the filling of voids (r2SCAN) run on orthorhombic indium vanadate, element: Cu finished: copper uptake in atoms per formula unit = 1
the filling of voids (a learned potential's choice of filling) run on M'-type yttrium tantalate, element: Cu finished: copper uptake in atoms per formula unit = 1